Task: estimate the r²SCAN result for Bi2ZnO6 (P42/mnm).
Answer: modulus of the zinc nuclear quadrupole coupling e²Qq/h 5.07 MHz and highest pure quadrupole resonance frequency of zinc 1.48 MHz

Q: What does r²SCAN give for Ce₂O₂S (P3̄m1, #164)?
A: The modulus of the sulfur nuclear quadrupole coupling e²Qq/h is 2.07 MHz and the highest pure quadrupole resonance frequency of sulfur is 1.03 MHz.

Task: estimate the r²SCAN+rVV10 result for Ca₂InBi₄ (I4/mmm, #139).
Answer: modulus of the indium nuclear quadrupole coupling e²Qq/h 76.2 MHz, highest pure quadrupole resonance frequency of indium 12.7 MHz, principal component of the electric field gradient at the bismuth site -66.9 ×10²¹ V/m², Bi quadrupolar asymmetry parameter η_Q 0.77, modulus of the bismuth nuclear quadrupole coupling e²Qq/h 683 MHz and highest pure quadrupole resonance frequency of bismuth 108 MHz

Task: estimate the r²SCAN result for TmRuGe (Pnma, #62).
Answer: modulus of the germanium nuclear quadrupole coupling e²Qq/h 28.1 MHz and highest pure quadrupole resonance frequency of germanium 4.68 MHz

Task: estimate the r²SCAN+rVV10 result for CoTaTe₅ (Cmcm, #63).
Answer: modulus of the tantalum nuclear quadrupole coupling e²Qq/h 256 MHz and highest pure quadrupole resonance frequency of tantalum 50.6 MHz

Q: What does r²SCAN+rVV10 give for Cs₂ScGaTe₄ (Fddd, #70)?
A: The modulus of the scandium nuclear quadrupole coupling e²Qq/h is 2.44 MHz, the highest pure quadrupole resonance frequency of scandium is 0.491 MHz, the principal component of the electric field gradient at the gallium site is -1.51 ×10²¹ V/m², the Ga quadrupolar asymmetry parameter η_Q is 0.00, the modulus of the gallium nuclear quadrupole coupling e²Qq/h is 6.25 MHz and the highest pure quadrupole resonance frequency of gallium is 3.13 MHz.

Q: What does r²SCAN give for Ca2MgIn2 (P4/mbm)?
A: The modulus of the magnesium nuclear quadrupole coupling e²Qq/h is 8.48 MHz, the highest pure quadrupole resonance frequency of magnesium is 2.55 MHz, the principal component of the electric field gradient at the indium site is -8.74 ×10²¹ V/m², the In quadrupolar asymmetry parameter η_Q is 0.46, the modulus of the indium nuclear quadrupole coupling e²Qq/h is 163 MHz and the highest pure quadrupole resonance frequency of indium is 26.7 MHz.

Q: What does r²SCAN give for Zr₂Mn₃Ni (R3̄m, #166)?
A: The modulus of the manganese nuclear quadrupole coupling e²Qq/h is 25.8 MHz, the highest pure quadrupole resonance frequency of manganese is 7.74 MHz, the principal component of the electric field gradient at the nickel site is -2.61 ×10²¹ V/m², the Ni quadrupolar asymmetry parameter η_Q is 0.00, the modulus of the nickel nuclear quadrupole coupling e²Qq/h is 10.2 MHz and the highest pure quadrupole resonance frequency of nickel is 5.11 MHz.

Q: What does r²SCAN+rVV10 give for K2CaSnSe4 (I-42m)?
A: The modulus of the calcium nuclear quadrupole coupling e²Qq/h is 2.66 MHz, the highest pure quadrupole resonance frequency of calcium is 0.570 MHz, the principal component of the electric field gradient at the tin site is -2.12 ×10²¹ V/m², the Sn quadrupolar asymmetry parameter η_Q is 0.00, the principal component of the electric field gradient at the selenium site is 33.2 ×10²¹ V/m² and the Se quadrupolar asymmetry parameter η_Q is 0.10.

Q: What does r²SCAN give for V₂CrIr₂CuAl₂ (P4̄m2, #115)?
A: The modulus of the chromium nuclear quadrupole coupling e²Qq/h is 2.03 MHz, the highest pure quadrupole resonance frequency of chromium is 1.02 MHz, the principal component of the electric field gradient at the copper site is 0.02 ×10²¹ V/m², the principal component of the electric field gradient at the aluminum site is -0.94 ×10²¹ V/m², the Al quadrupolar asymmetry parameter η_Q is 0.67 and the modulus of the aluminum nuclear quadrupole coupling e²Qq/h is 3.33 MHz.

Task: estimate the r²SCAN result for TiTa₃Co₂ (Fmm2, #42).
Answer: modulus of the cobalt nuclear quadrupole coupling e²Qq/h 10.4 MHz and highest pure quadrupole resonance frequency of cobalt 2.15 MHz

Q: What does r²SCAN+rVV10 give for Ba₃Cu₂Zn₂Sb₄ (P3̄m1, #164)?
A: The modulus of the zinc nuclear quadrupole coupling e²Qq/h is 3.05 MHz and the highest pure quadrupole resonance frequency of zinc is 0.914 MHz.

Q: What does r²SCAN give for AcNpO₄(OH)₂ (P1̄, #2)?
A: The modulus of the hydrogen nuclear quadrupole coupling e²Qq/h is 0.255 MHz and the highest pure quadrupole resonance frequency of hydrogen is 0.195 MHz.

Q: What does r²SCAN give for Ca₂Pd₂Au (C2/c, #15)?
A: The modulus of the palladium nuclear quadrupole coupling e²Qq/h is 204 MHz and the highest pure quadrupole resonance frequency of palladium is 57.6 MHz.

Q: What does r²SCAN+rVV10 give for CrV₂Te₆ (C2/m, #12)?
A: The modulus of the vanadium nuclear quadrupole coupling e²Qq/h is 3.76 MHz and the highest pure quadrupole resonance frequency of vanadium is 0.723 MHz.

Q: What does r²SCAN give for Mg₃CrHf₂N₆ (C2/m, #12)?
A: The modulus of the hafnium nuclear quadrupole coupling e²Qq/h is 307 MHz and the highest pure quadrupole resonance frequency of hafnium is 62.8 MHz.

Task: estimate the r²SCAN+rVV10 result for K2Hg2HfI6 (C2/m).
Answer: modulus of the hafnium nuclear quadrupole coupling e²Qq/h 138 MHz and highest pure quadrupole resonance frequency of hafnium 29.6 MHz

Task: estimate the r²SCAN result for Y₄CuZn₂Al (R3̄m, #166).
Answer: modulus of the zinc nuclear quadrupole coupling e²Qq/h 0.153 MHz, highest pure quadrupole resonance frequency of zinc 0.046 MHz, principal component of the electric field gradient at the aluminum site -0.41 ×10²¹ V/m², Al quadrupolar asymmetry parameter η_Q 0.00, modulus of the aluminum nuclear quadrupole coupling e²Qq/h 1.46 MHz and highest pure quadrupole resonance frequency of aluminum 0.437 MHz

Q: What does r²SCAN give for AgTaMoO₆ (P3̄1c, #163)?
A: The modulus of the oxygen nuclear quadrupole coupling e²Qq/h is 1.58 MHz and the highest pure quadrupole resonance frequency of oxygen is 0.466 MHz.

Task: estimate the r²SCAN+rVV10 result for Cs₄Rb₃KBr₈ (R3̄m, #166).
Answer: modulus of the potassium nuclear quadrupole coupling e²Qq/h 0.451 MHz and highest pure quadrupole resonance frequency of potassium 0.226 MHz

Task: estimate the r²SCAN+U result for Li₂ScTiO₄ (Imm2, #44).
Answer: modulus of the titanium nuclear quadrupole coupling e²Qq/h 38.4 MHz and highest pure quadrupole resonance frequency of titanium 8.15 MHz

Task: estimate the r²SCAN result for KGd₂CuS₄ (Cmcm, #63).
Answer: modulus of the gadolinium nuclear quadrupole coupling e²Qq/h 64.1 MHz, highest pure quadrupole resonance frequency of gadolinium 32.2 MHz, principal component of the electric field gradient at the copper site -2.29 ×10²¹ V/m², Cu quadrupolar asymmetry parameter η_Q 0.86, modulus of the copper nuclear quadrupole coupling e²Qq/h 12.2 MHz and highest pure quadrupole resonance frequency of copper 6.81 MHz

Q: What does r²SCAN give for EuCoAs₂ (Cmcm, #63)?
A: The modulus of the cobalt nuclear quadrupole coupling e²Qq/h is 27.5 MHz and the highest pure quadrupole resonance frequency of cobalt is 5.86 MHz.

Q: What does r²SCAN give for TiCu₃Zn₄ (P4/mmm, #123)?
A: The modulus of the zinc nuclear quadrupole coupling e²Qq/h is 5.74 MHz and the highest pure quadrupole resonance frequency of zinc is 1.70 MHz.

Task: estimate the r²SCAN+rVV10 result for C₈H₁₀BaN₂O₇ (C2/c, #15).
Answer: modulus of the nitrogen nuclear quadrupole coupling e²Qq/h 4.11 MHz and highest pure quadrupole resonance frequency of nitrogen 3.17 MHz

Task: estimate the r²SCAN+rVV10 result for (N₂H₆)Br₂·2H₂O (P2₁/c, #14).
Answer: modulus of the oxygen nuclear quadrupole coupling e²Qq/h 7.44 MHz, highest pure quadrupole resonance frequency of oxygen 2.01 MHz, principal component of the electric field gradient at the bromine site -2.67 ×10²¹ V/m², Br quadrupolar asymmetry parameter η_Q 0.44, modulus of the bromine nuclear quadrupole coupling e²Qq/h 19.9 MHz and highest pure quadrupole resonance frequency of bromine 10.3 MHz

Task: estimate the r²SCAN result for CaLaY2Ru (P4/mmm).
Answer: modulus of the lanthanum nuclear quadrupole coupling e²Qq/h 8.39 MHz, highest pure quadrupole resonance frequency of lanthanum 1.80 MHz, principal component of the electric field gradient at the yttrium site -10.4 ×10²¹ V/m², Y quadrupolar asymmetry parameter η_Q 0.10, principal component of the electric field gradient at the ruthenium site 1.15 ×10²¹ V/m² and Ru quadrupolar asymmetry parameter η_Q 0.00

Task: estimate the r²SCAN+rVV10 result for GeTaS₃ (Pnma, #62).
Answer: modulus of the tantalum nuclear quadrupole coupling e²Qq/h 814 MHz and highest pure quadrupole resonance frequency of tantalum 162 MHz

Task: estimate the r²SCAN result for Y₃MgIr₃Zn₂ (Amm2, #38).
Answer: modulus of the zinc nuclear quadrupole coupling e²Qq/h 6.53 MHz and highest pure quadrupole resonance frequency of zinc 1.76 MHz

Q: What does r²SCAN+U give for La₂MnGaO₆ (P2₁/c, #14)?
A: The modulus of the manganese nuclear quadrupole coupling e²Qq/h is 25.5 MHz, the highest pure quadrupole resonance frequency of manganese is 7.57 MHz, the principal component of the electric field gradient at the gallium site is -5.93 ×10²¹ V/m², the Ga quadrupolar asymmetry parameter η_Q is 0.13, the modulus of the gallium nuclear quadrupole coupling e²Qq/h is 24.5 MHz and the highest pure quadrupole resonance frequency of gallium is 12.3 MHz.

Q: What does r²SCAN+rVV10 give for Cs₂ZnPo₂ (Ibam, #72)?
A: The modulus of the zinc nuclear quadrupole coupling e²Qq/h is 2.29 MHz, the highest pure quadrupole resonance frequency of zinc is 0.633 MHz, the principal component of the electric field gradient at the polonium site is -49.0 ×10²¹ V/m² and the Po quadrupolar asymmetry parameter η_Q is 0.22.

Task: estimate the r²SCAN result for Ag₈Ga₂Al (C2/m, #12).
Answer: modulus of the aluminum nuclear quadrupole coupling e²Qq/h 0.745 MHz and highest pure quadrupole resonance frequency of aluminum 0.204 MHz